Task: estimate the SevenNet-l3i5 (machine-learned potential) result for FeRh₃Al₂ (P4/mmm) (+1.5% uniaxial strain parallel to [100]).
Answer: lowest zone-centre optic mode frequency (negative when imaginary) 85.83 cm⁻¹

Task: estimate the DFT-r2SCAN result for Ba₂BiSbO₂Te₃ (Cm).
Answer: me* 0.28 m_0

Task: estimate the r²SCAN+D3(BJ) result for ordered NbS₀.₇₅Se₁.₂₅ (P3m1) (+1.2% uniaxial strain parallel to [11̄00]).
Answer: cell volume per atom 21.4 Å³/atom

Task: estimate the r²SCAN+D3(BJ) result for Ga₂Se₂S (Cm).
Answer: direction-averaged hole mass mh (harmonic mean) 0.582 m_0, highest Γ-point phonon frequency of the simulation cell 355.1 cm⁻¹ and ΔE_mix vs. Cmc21 Ga₂S₃ and Cmc21 Ga₂Se₃ 12.14 meV per atom